Simulation summary

r2SCAN gives the Sc2S (001) surface (P4/nmm, No. 129) (S-terminated, with Sc beneath) a surface energy γ of 0.57 J m-2. r2SCAN predicts that the α-GaAgO2 (01-15) surface (terminated by a half layer of Ag, with O beneath) has a surface energy γ of 1.16 J m-2. r2SCAN gives the (100) surface of Sr3BCNCl2 (Pnma) (ending in Cl over Cl) a surface energy γ of 0.38 J m-2. r2SCAN+U+rVV10 predicts that the W2Rb3Cl9 (0001) surface (P63/mmc, No. 194) (Rb-terminated, with 3 Cl beneath) has a surface energy γ of 0.20 J m-2. r2SCAN predicts that the ZrCu2F8 (011) surface (I222, No. 23) (F-terminated, with CuF beneath) has a surface energy γ of 0.65 J m-2. In the lab, the (100) surface of MgO (Fm-3m) shows a surface energy of 1.2 J/m² (periclase, single crystal, (100) face, 298 K, cleavage). r2SCAN gives the MgO (100) surface (MgO-terminated, with MgO beneath) a surface energy γ of 1.09 J m-2. r2SCAN gives the K2H7P3O9 (101) surface (P-1, No. 2) (terminated by HO (out of HO3), with a half layer of H, PO, H, 2 O, a half layer of H, 2 O (out of HO3) and K beneath) a surface energy γ of 0.22 J m-2. r2SCAN gives the Pt3ZnO6 (001) surface (Cmmm, No. 65) (terminated by a half layer of Pt2O2, with ZnPtO4 beneath) a surface energy γ of 2.04 J m-2. r2SCAN predicts that the FeZrSi (101) surface (Pnma, No. 62) (ZrSi-terminated, with Zr beneath) has a surface energy γ of 2.25 J m-2. r2SCAN predicts that the RuGaSbO6 (110) surface (P42nm, No. 102) (terminated by O (out of 3 O), with 2 O (out of 3 O) and Ga2Ru2Sb2O6 beneath) has a surface energy γ of 1.53 J m-2. r2SCAN+rVV10 gives the BeCd3Se4 (210) surface (P-43m, No. 215) (terminated by a half layer of Cd, with Se beneath) a surface energy γ of 0.76 J m-2. r2SCAN+U predicts that the (10-17) surface of α-NaFeO2 (R-3m) (ending in half a plane of Na over O) has a surface energy γ of 0.95 J m-2. r2SCAN gives the V2Zn3O8 (110) surface (Cmce, No. 64) (O-terminated, with a half layer of O and ZnVO beneath) a surface energy γ of 0.76 J m-2. r2SCAN predicts that the (010) surface of Ca2MgRuO6 (P21/c) (ending in O over O) has a surface energy γ of 1.07 J m-2. r2SCAN gives the Sr2SiS4 (001) surface (P21/m, No. 11) (Sr-terminated, with S beneath) a surface energy γ of 0.47 J m-2. r2SCAN predicts that the Ti2Sc2O7 (010) surface (C2/m, No. 12) (Sc-terminated, with 2 O beneath) has a surface energy γ of 1.36 J m-2.